Simulation summary

* substrate-free film of 6 cation layers cut parallel to (100) from crystalline TiO2 of the α-PbO2 structure type (Pbcn), indexed on a 4.5 × 5.5 × 4.9 Å cell, with 1 HF taken up on each face per 27 Å² cell: r2SCAN+rVV10 (remark: not checked against measurements; sensitive to the arrangement of H; the k-mesh can miss a band edge) VBM depth below the mean vacuum level of the two faces 8.29 eV, E_vac − E_CBM averaged over both faces 5.21 eV, computed band gap E_g (counting any surface states) 3.1 eV
* antipolar Pbca HfO2 (201) slab in vacuum (8 cation layers), indexed on a 10.0 × 5.2 × 5.0 Å cell, with 3 H2O taken up on each face per 74 Å² cell: r2SCAN+rVV10 (remark: the same calculation in HSE06 missed its lab check; sensitive to the arrangement of H; the k-mesh can miss a band edge) depth of the bulk valence band maximum below the higher of the two surface vacuum levels 7.38 eV, bulk-based ionization potential (IP) of the surface with lower E_vac 7.02 eV
* antipolar Pbca Hf0.5Zr0.5O2 (100) slab in vacuum (6 cation layers), indexed on a 10.0 × 5.2 × 5.1 Å cell, Hf and Zr in alternate planes, with 2 NH3 taken up on each face per 27 Å² cell: one-shot HSE06 on r2SCAN+rVV10 orbitals and geometries (remark: not checked against measurements; sensitive to the arrangement of H; the k-mesh can miss a band edge) VBM depth below the mean vacuum level of the two faces 5.37 eV
* a free-standing (101) film of 6 cation layers cut from tetragonal (P42/nmc) Hf0.5Zr0.5O2, indexed on a 3.6 × 3.6 × 5.2 Å cell, Hf and Zr in alternate planes, bare, doped with 1 La for Hf and 1 F for O per 45 Å² cell, dopants in the second cation layer: one-shot HSE06 on r2SCAN+rVV10 orbitals and geometries (remark: not checked against measurements; includes a move of the F to the surface; the k-mesh can miss a band edge) dopant-side surface ionization potential 7.72 eV, ionization energy I of the face farther from the dopants 7.89 eV, E_EA at the dopant-side face 2.24 eV, electron affinity χ on the far side of the film 2.41 eV, computed band gap E_g (counting any surface states) 5.5 eV